{"formula": "Y2HfIr4Ge3", "sg": "P-4m2", "xc": "DFT-r2SCAN", "wavelength at the reflectance minimum [nm]": 570, "reflectivity at the dip [%]": 42}
{"formula": "Ba2RhPtGa6", "sg": "R-3m", "xc": "DFT-r2SCAN", "wavelength at the reflectance minimum [nm]": 630, "reflectivity at the dip [%]": 53}
{"formula": "Ba4Ag3Sn", "sg": "Pmm2", "xc": "DFT-r2SCAN", "wavelength at the reflectance minimum [nm]": 440, "reflectivity at the dip [%]": 36}
{"formula": "SrMg2RhGa", "sg": "P4/mmm", "xc": "DFT-r2SCAN", "wavelength at the reflectance minimum [nm]": 740, "reflectivity at the dip [%]": 36}